orthorhombic MnTa₂ (space group Cmcm, #63); r²SCAN; R at λ = 450 nm: 60 %; R at λ = 550 nm: 60 %; R at λ = 633 nm: 60 %; R at λ = 650 nm: 60 %
orthorhombic RuTa₁₁ (space group Immm, #71); r²SCAN; R at λ = 450 nm: 51 %; R at λ = 550 nm: 52 %; R at λ = 633 nm: 55 %; R at λ = 650 nm: 56 %
orthorhombic Bi₄Pd₃Sr₂ (space group Fmmm, #69); r2SCAN+rVV10; R at λ = 450 nm: 50 %; R at λ = 550 nm: 49 %; R at λ = 633 nm: 50 %; R at λ = 650 nm: 49 %
tetragonal Sn₃AlPd₄Ca₂ (space group P4̄m2, #115); r²SCAN; R at λ = 450 nm: 51 %; R at λ = 550 nm: 69 %; R at λ = 633 nm: 64 %; R at λ = 650 nm: 65 %
monoclinic Al₃Cu₆PdLa₂ (space group P2/m, #10); r²SCAN; R at λ = 450 nm: 48 %; R at λ = 550 nm: 47 %; R at λ = 633 nm: 57 %; R at λ = 650 nm: 60 %
cubic Pd₇Li (space group Fm3̄m, #225); r²SCAN; R at λ = 450 nm: 66 %; R at λ = 550 nm: 66 %; R at λ = 633 nm: 73 %; R at λ = 650 nm: 74 %
Pd3S (space group I-4); r²SCAN; R at λ = 450 nm: 50 %; R at λ = 550 nm: 52 %; R at λ = 633 nm: 54 %; R at λ = 650 nm: 55 %
rhombohedral Pt₃Se₄ (space group R3̄m, #166); r2SCAN+rVV10; R at λ = 450 nm: 57 %; R at λ = 550 nm: 57 %; R at λ = 633 nm: 58 %; R at λ = 650 nm: 59 %